Relaxed structures from a DFT study of N on O's site next to Si on Hf's site in HfZrO4 (Pc); polar orthorhombic phase, Hf and Zr in alternate (001) planes, at a 3-fold site of O

They can include metastable forms, forms that only their symmetry keeps from distorting, and reference structures, such as a clean host or a free molecule. Many lattices were held, and may come from another functional. Learned potentials proposed many of the starting structures, and made any amorphous part.

A supercell with the defect (15 Hf, 1 N, 63 O, 1 Si and 16 Zr atoms, charge +3), relaxed in r2SCAN:
96
Lattice="10.5309 0 -0.0159 -0.0154 5.0511 10.1562 5.2654 -10.1022 -0.008" pbc="T T T"
Hf 13.324 -6.206 -0.02
Hf 5.429 -3.855 0.031
Hf 10.702 -3.895 0.02
Hf 2.813 -1.159 -0.004
O 6.676 -0.187 1.232
O 9.314 0.19 1.229
O 6.688 -5.237 1.29
O 11.944 -5.246 1.259
O 4.043 -4.872 1.277
O 9.296 -4.859 1.27
O 1.429 -0.192 1.256
O 4.055 0.222 1.25
O 5.999 -7.948 1.759
O 11.235 -7.944 1.789
O 8.578 -7.247 1.781
O 13.865 -7.223 1.794
O 11.243 -2.894 1.834
O 3.38 -2.17 1.843
O 8.558 -2.167 1.827
O 5.955 -2.898 1.888
Zr 5.172 -1.116 2.409
Zr 5.108 -6.273 2.468
Zr 10.365 -6.248 2.512
Zr 7.744 -3.877 2.541
Zr 13.02 -3.858 2.526
Zr 10.359 -1.184 2.51
Zr 7.744 1.182 2.52
Zr 2.487 1.151 2.556
O 11.784 -5.253 3.813
O 9.105 -4.901 3.813
O 1.193 -0.198 3.835
O 6.506 -0.247 3.81
O 3.895 -0.102 3.849
O 9.145 0.219 3.806
O 6.434 -5.268 3.864
O 4 -4.81 3.89
O 9.784 -7.337 4.303
O 9.741 -2.229 4.327
O 15.088 -7.201 4.354
O 12.538 -2.855 4.354
O 1.925 2.148 4.368
O 7.182 2.148 4.365
O 7.097 -2.844 4.553
Hf 8.118 -6.28 5.068
Hf 13.296 -6.268 5.075
Si 5.349 -4.676 5.056
Hf 10.728 -3.872 5.061
Hf 8.127 -1.082 5.112
Hf 5.45 1.127 5.083
Hf 10.686 1.195 5.06
N 5.774 -2.922 5.179
Hf 2.666 -1.128 5.184
O 6.586 -5.261 6.232
O 14.716 -4.959 6.237
O 11.993 -5.199 6.334
O 9.339 -4.864 6.312
O 9.307 0.211 6.343
O 6.676 -0.171 6.359
O 11.913 -0.156 6.358
O 4.019 0.215 6.36
O 6.013 -2.785 6.608
O 11.251 -2.828 6.825
O 3.39 -2.188 6.828
O 8.61 -2.163 6.892
O 0.673 2.155 6.9
O 5.93 2.185 6.861
O 3.293 2.934 6.918
O 8.551 2.901 6.913
Zr 7.762 -3.887 7.548
Zr 10.391 -6.224 7.626
Zr 13.007 -3.83 7.61
Zr 10.349 -1.173 7.641
Zr 5.087 -1.126 7.637
Zr 2.46 1.227 7.657
Zr 7.712 1.206 7.65
Zr 10.375 3.802 7.671
O 14.387 -4.861 8.836
O 6.503 -5.224 8.852
O 11.753 -5.213 8.879
O 9.109 -4.837 8.872
O 6.45 -0.151 8.922
O 11.744 -0.169 8.899
O 3.844 0.202 8.91
O 9.092 0.194 8.906
O 7.094 -2.8 9.259
O 12.407 -2.828 9.382
O 4.505 -2.202 9.4
O 9.774 -2.174 9.442
O 1.882 2.215 9.459
O 7.139 2.212 9.458
O 4.538 2.887 9.467
O 9.789 2.859 9.478
Hf 5.434 -3.883 10.117
Hf 10.688 -3.846 10.116
Hf 8.034 -1.181 10.139
Hf 8.064 3.89 10.13

A supercell with the defect (15 Hf, 1 N, 63 O, 1 Si and 16 Zr atoms, charge +3), relaxed in HSE06:
96
Lattice="10.5309 0 -0.0159 -0.0154 5.0511 10.1562 5.2654 -10.1022 -0.008" pbc="T T T"
Hf 8.046 -6.24 -0.009
Hf 13.321 -6.207 -0.011
Hf 10.699 -3.891 0.031
Hf 5.428 -3.85 0.039
Hf 2.811 -1.167 0.005
O 6.684 -0.178 1.244
O 9.324 0.175 1.235
O 6.696 -5.227 1.297
O 11.953 -5.233 1.266
O 4.051 -4.882 1.282
O 9.305 -4.872 1.276
O 1.439 -0.182 1.263
O 4.064 0.211 1.255
O 6.009 -7.932 1.744
O 11.246 -7.929 1.778
O 8.591 -7.263 1.77
O 13.877 -7.239 1.778
O 11.256 -2.878 1.821
O 3.395 -2.184 1.833
O 8.571 -2.187 1.816
O 5.969 -2.881 1.875
Zr 5.173 -1.11 2.414
Zr 5.102 -6.277 2.475
Zr 10.36 -6.253 2.523
Zr 7.742 -3.88 2.545
Zr 13.017 -3.853 2.536
Zr 10.355 -1.189 2.522
Zr 7.741 1.187 2.532
Zr 2.481 1.15 2.561
O 11.772 -5.24 3.817
O 9.089 -4.914 3.813
O 1.179 -0.186 3.838
O 6.49 -0.229 3.813
O 3.878 -0.117 3.845
O 9.13 0.206 3.809
O 6.424 -5.27 3.865
O 3.994 -4.817 3.896
O 9.777 -7.346 4.292
O 15.077 -7.215 4.333
O 12.532 -2.841 4.339
O 9.736 -2.239 4.316
O 7.174 2.163 4.35
O 1.917 2.155 4.352
O 7.078 -2.831 4.541
Hf 8.118 -6.289 5.077
Hf 13.299 -6.269 5.087
Si 5.356 -4.676 5.059
Hf 10.728 -3.867 5.074
Hf 8.127 -1.088 5.126
Hf 5.454 1.137 5.097
Hf 10.683 1.2 5.065
N 5.789 -2.929 5.18
Hf 2.661 -1.129 5.194
O 6.605 -5.248 6.238
O 14.737 -4.983 6.237
O 12.009 -5.183 6.343
O 9.351 -4.875 6.32
O 9.319 0.197 6.347
O 6.688 -0.154 6.367
O 11.923 -0.145 6.365
O 4.029 0.203 6.363
O 6.03 -2.765 6.581
O 11.262 -2.81 6.814
O 3.397 -2.2 6.82
O 8.624 -2.178 6.881
O 0.687 2.172 6.884
O 5.945 2.205 6.852
O 3.309 2.915 6.907
O 8.565 2.882 6.899
Zr 10.387 -6.225 7.638
Zr 7.761 -3.884 7.558
Zr 12.999 -3.819 7.627
Zr 10.346 -1.173 7.648
Zr 5.082 -1.132 7.644
Zr 2.455 1.229 7.664
Zr 7.709 1.21 7.662
Zr 10.377 3.798 7.678
O 14.37 -4.875 8.835
O 6.487 -5.213 8.854
O 11.736 -5.198 8.885
O 9.091 -4.851 8.875
O 11.728 -0.156 8.903
O 6.433 -0.141 8.924
O 3.829 0.189 8.909
O 9.076 0.179 8.908
O 7.083 -2.792 9.245
O 12.393 -2.814 9.371
O 4.493 -2.216 9.38
O 9.763 -2.186 9.426
O 1.87 2.227 9.441
O 7.128 2.223 9.445
O 9.776 2.846 9.461
O 4.527 2.876 9.453
Hf 5.429 -3.879 10.124
Hf 10.684 -3.838 10.127
Hf 8.064 3.885 10.14

A supercell with the defect (15 Hf, 1 N, 63 O, 1 Si and 16 Zr atoms, charge +3), relaxed in PBEsol:
96
Lattice="10.5309 0 -0.0159 -0.0154 5.0511 10.1562 5.2654 -10.1022 -0.008" pbc="T T T"
Hf 5.43 -3.854 0.03
Hf 10.702 -3.897 0.018
Hf 2.814 -1.161 -0.005
O 6.675 -0.186 1.237
O 9.313 0.189 1.236
O 6.687 -5.234 1.295
O 11.943 -5.246 1.266
O 4.042 -4.873 1.282
O 9.294 -4.859 1.276
O 1.428 -0.191 1.265
O 4.053 0.222 1.255
O 6.005 -7.944 1.756
O 11.239 -7.94 1.786
O 8.583 -7.249 1.778
O 13.871 -7.228 1.792
O 11.248 -2.89 1.829
O 3.385 -2.173 1.839
O 8.564 -2.171 1.824
O 5.961 -2.892 1.882
Zr 5.169 -1.113 2.408
Zr 5.106 -6.271 2.465
Zr 10.362 -6.246 2.51
Zr 7.741 -3.877 2.541
Zr 13.015 -3.859 2.524
Zr 10.357 -1.182 2.51
Zr 7.74 1.179 2.518
Zr 2.484 1.151 2.554
O 11.78 -5.253 3.815
O 9.107 -4.898 3.816
O 1.19 -0.198 3.839
O 6.504 -0.246 3.81
O 3.893 -0.101 3.85
O 9.146 0.226 3.808
O 6.442 -5.273 3.858
O 3.988 -4.815 3.887
O 9.787 -7.334 4.296
O 12.535 -2.856 4.349
O 9.739 -2.226 4.322
O 15.097 -7.187 4.359
O 1.928 2.143 4.364
O 7.185 2.144 4.359
O 7.093 -2.842 4.546
Hf 8.121 -6.281 5.066
Hf 13.293 -6.269 5.074
Si 5.344 -4.684 5.056
Hf 10.728 -3.872 5.059
Hf 8.132 -1.08 5.111
Hf 5.451 1.127 5.079
Hf 10.688 1.197 5.06
N 5.783 -2.922 5.181
Hf 2.664 -1.129 5.185
O 6.587 -5.265 6.244
O 11.988 -5.2 6.34
O 14.704 -4.958 6.25
O 9.338 -4.865 6.319
O 6.674 -0.172 6.364
O 11.912 -0.154 6.366
O 4.018 0.214 6.365
O 9.307 0.211 6.351
O 6.019 -2.78 6.598
O 11.255 -2.824 6.822
O 3.392 -2.191 6.83
O 8.615 -2.169 6.888
O 0.676 2.157 6.9
O 5.934 2.188 6.856
O 3.299 2.928 6.914
O 8.552 2.897 6.912
Zr 7.758 -3.89 7.548
Zr 10.388 -6.223 7.623
Zr 13.002 -3.833 7.609
Zr 10.345 -1.172 7.639
Zr 5.083 -1.125 7.633
Zr 7.707 1.204 7.648
Zr 2.457 1.226 7.657
Zr 10.37 3.801 7.671
O 14.383 -4.861 8.841
O 6.501 -5.226 8.857
O 11.751 -5.214 8.881
O 9.106 -4.839 8.875
O 6.447 -0.153 8.923
O 11.743 -0.172 8.902
O 3.843 0.202 8.912
O 9.089 0.193 8.909
O 7.094 -2.803 9.25
O 12.407 -2.831 9.377
O 4.505 -2.2 9.395
O 9.773 -2.172 9.436
O 1.882 2.211 9.454
O 7.138 2.209 9.45
O 4.538 2.889 9.459
O 9.788 2.86 9.473
Hf 5.433 -3.883 10.115
Hf 10.688 -3.846 10.114
Hf 8.032 -1.181 10.138
Hf 13.31 -1.156 10.134
Hf 8.064 3.889 10.129

A supercell with the defect (15 Hf, 1 N, 63 O, 1 Si and 16 Zr atoms, charge +3), relaxed in RPBE:
96
Lattice="10.5309 0 -0.0159 -0.0154 5.0511 10.1562 5.2654 -10.1022 -0.008" pbc="T T T"
Hf 5.43 -3.856 0.022
Hf 10.704 -3.897 0.008
O 6.665 -0.198 1.224
O 9.3 0.203 1.227
O 11.93 -5.259 1.255
O 6.675 -5.249 1.287
O 4.031 -4.862 1.274
O 9.282 -4.846 1.266
O 1.417 -0.204 1.253
O 4.042 0.232 1.251
O 5.99 -7.961 1.785
O 11.225 -7.956 1.807
O 8.567 -7.239 1.8
O 13.854 -7.213 1.819
O 8.546 -2.155 1.846
O 5.94 -2.911 1.905
O 11.232 -2.906 1.854
O 3.368 -2.159 1.864
Zr 5.169 -1.123 2.403
Zr 5.105 -6.269 2.461
Zr 10.36 -6.244 2.499
Zr 7.737 -3.878 2.533
Zr 13.018 -3.861 2.516
Zr 10.356 -1.181 2.497
Zr 7.739 1.175 2.507
Zr 2.487 1.143 2.55
O 11.789 -5.269 3.801
O 9.113 -4.881 3.806
O 6.513 -0.264 3.799
O 1.204 -0.217 3.825
O 3.91 -0.095 3.847
O 9.158 0.238 3.795
O 6.448 -5.274 3.852
O 4 -4.797 3.871
O 9.805 -7.313 4.315
O 9.756 -2.209 4.338
O 15.117 -7.168 4.384
O 12.56 -2.882 4.371
O 1.951 2.121 4.386
O 7.204 2.122 4.381
O 7.101 -2.855 4.555
Si 5.339 -4.679 5.046
Hf 10.727 -3.874 5.047
Hf 8.118 -6.277 5.06
Hf 13.291 -6.268 5.063
Hf 8.128 -1.078 5.098
Hf 5.448 1.124 5.071
Hf 10.691 1.193 5.053
N 5.762 -2.913 5.173
Hf 2.674 -1.137 5.173
O 6.567 -5.276 6.233
O 14.689 -4.93 6.239
O 11.971 -5.215 6.328
O 9.322 -4.852 6.308
O 9.295 0.225 6.342
O 6.664 -0.182 6.356
O 11.904 -0.171 6.352
O 4.009 0.224 6.358
O 5.995 -2.795 6.614
O 11.24 -2.842 6.844
O 3.383 -2.179 6.848
O 8.598 -2.153 6.906
O 11.192 2.139 6.908
O 5.917 2.174 6.88
O 3.28 2.948 6.937
O 8.538 2.919 6.936
Zr 7.757 -3.888 7.537
Zr 10.389 -6.218 7.613
Zr 13.006 -3.839 7.592
Zr 10.346 -1.17 7.63
Zr 5.087 -1.121 7.63
Zr 2.459 1.222 7.646
Zr 7.71 1.204 7.639
Zr 10.37 3.808 7.655
O 6.515 -5.239 8.841
O 14.399 -4.842 8.828
O 11.766 -5.229 8.866
O 9.119 -4.818 8.863
O 6.463 -0.166 8.912
O 11.757 -0.186 8.887
O 3.856 0.218 8.902
O 9.104 0.211 8.897
O 7.11 -2.818 9.268
O 12.43 -2.852 9.394
O 4.527 -2.181 9.417
O 9.795 -2.152 9.456
O 1.908 2.188 9.478
O 7.162 2.187 9.474
O 4.562 2.913 9.483
O 9.816 2.885 9.493
Hf 5.436 -3.886 10.111
Hf 10.69 -3.85 10.106
Hf 8.035 -1.178 10.131
Hf 13.311 -1.157 10.127
Hf 2.799 3.893 10.141
Hf 8.067 3.891 10.118
